Computed values

## LFP (I-4), no spin
GGA-PBEsol results
energy relative to the ferromagnetically initialized state: 2177 meV per Fe atom

## GeSi7 (R3)
GGA-PBEsol results
mean atomic volume: 18.3 Å³/atom